Calculated properties

Calculations on FeCoIrAl in F-43m with r²SCAN yield a logarithmic volume derivative of the magnetic moment of 0.28 and a bulk modulus −V(∂P/∂V) of 218 GPa.